{"formula": "ScTi2N3", "sg": "Immm", "xc": "PET-MAD-S 1.6 (machine-learned potential)", "ΔHf [eV atom⁻¹]": -2.07}
{"formula": "VCo2", "sg": "Immm", "xc": "MACE-MPA-0 (machine-learned potential)", "lowest Γ-point phonon frequency excluding acoustic modes (imaginary reported as negative) [cm⁻¹]": 122.5}
{"formula": "KTlPdCl3Br", "sg": "Pm", "xc": "GGA-PBEsol", "ΔHf [eV atom⁻¹]": -1.10}
{"formula": "Ir3Mg", "sg": "Cmmm", "xc": "GGA-PBEsol", "density of electronic states g(E) within roughly 0.2 eV on either side of the Fermi level [states/eV per atom]": 0.771, "⟨vF⟩ [10⁵ m/s]": 4.989, "shear modulus (VRH average) [GPa]": 140.5, "E_VRH [GPa]": 359.5, "direction-averaged Drude plasma frequency [eV]": 7.021, "orientation-averaged ρλ product [10⁻¹⁶ Ω m²]": 6.582}
{"formula": "matlockite-type BaFCl", "sg": "P4/nmm", "case": "+1.2% shear deformation between [001] and [110]", "xc": "vdW-DF-cx", "remark": "without LO-TO splitting", "highest optical phonon frequency at Γ [cm⁻¹]": 296}
{"formula": "Al2SiS", "sg": "I-42d", "xc": "r²SCAN", "hole conductivity effective mass (directional harmonic mean) [m₀]": 0.597, "shear modulus (VRH average) [GPa]": 38.78, "E_VRH [GPa]": 98.62, "elastic stiffness c11 [GPa]": 103.8, "elastic stiffness c12 [GPa]": 58.87}
{"formula": "InAl4SbAs4", "sg": "Imm2", "case": "at 6 GPa", "xc": "HLE17", "computed minimum vertical band gap [eV]": 1.114}
{"formula": "K2ScCl5", "sg": "P4/mmm", "xc": "r²SCAN", "density ρ [g/cm³]": 1.997, "avg. NN distance rNN [angstrom]": 2.725, "lattice constant a [angstrom]": 7.130, "length of lattice vector c [angstrom]": 4.913, "⟨d⟩ from the K site to its 10 NNs [angstrom]": 3.529}
{"formula": "Na4Au2PSb", "sg": "Amm2", "xc": "r²SCAN", "ΔHf [eV atom⁻¹]": -0.55}
{"formula": "Ta8Pd", "sg": "I4/mmm", "xc": "OFR2", "density of electronic states g(E) within roughly 0.2 eV on either side of the Fermi level [states/eV per atom]": 0.740}
{"formula": "Ca2CdZn3Te6", "sg": "P3m1", "xc": "DFT-LDA", "computed minimum vertical band gap [eV]": 1.161}
{"formula": "Y6Al5InO18", "sg": "Cm", "xc": "HSE", "computed band gap Eg [eV]": 4.96}
{"formula": "VInO3", "sg": "R-3", "xc": "r²SCAN", "hole conductivity effective mass (directional harmonic mean) [m₀]": 4.407, "maximum local spin moment [μB]": 1.641}
{"formula": "B4P3N", "sg": "Imm2", "case": "+2% isotropic strain within the (010) plane", "xc": "GW (G0W0 from HSE06)", "computed minimum vertical band gap [eV]": 1.496}
{"formula": "WMo5N3", "sg": "P3m1", "xc": "r²SCAN", "lattice constant a [angstrom]": 2.879, "length of lattice vector c [angstrom]": 15.01, "density ρ [g/cm³]": 10.88, "avg. NN distance rNN [angstrom]": 2.147}
{"formula": "Ge3HfO8", "sg": "Cmmm", "xc": "r²SCAN-L", "volume [Å³/atom]": 10.2}
{"formula": "CaPdCoP2", "sg": "F222", "xc": "BEEF-vdW", "density of electronic states g(E) within roughly 0.4 eV on either side of the Fermi level [states/eV per atom]": 0.555, "spin polarization near the Fermi level [%]": -31.66, "maximum local spin moment [μB]": 1.101}
{"formula": "Mg2InBi", "sg": "P4/mmm", "xc": "optPBE-vdW", "computed band gap Eg [eV]": 0.00}
{"formula": "Ba3SrMg2As4", "sg": "Cm", "xc": "GGA-PBEsol", "average electron effective mass [m₀]": 0.35}
{"formula": "BNbO4", "sg": "I-4", "xc": "HSEsol", "bulk modulus [GPa]": 145}
{"formula": "MgHgZnCdTe4", "sg": "Cm", "case": "(010)-plane biaxial strain: -3%, cell clamped out of plane", "xc": "HSE", "lowest Γ-point phonon frequency excluding acoustic modes (imaginary reported as negative) [cm⁻¹]": 23.03}
{"formula": "HfTaZn2", "sg": "P4/mmm", "xc": "GGA-PBEsol", "remark": "without LO-TO splitting", "highest optical phonon frequency at Γ [cm⁻¹]": 213}
{"formula": "Mg2Zn3S4Se", "sg": "R3m", "xc": "GGA-PBEsol", "average electron effective mass [m₀]": 0.17}
{"formula": "La2InCd", "sg": "P4/mmm", "xc": "SCAN+rVV10", "ΔHf [eV atom⁻¹]": -0.56}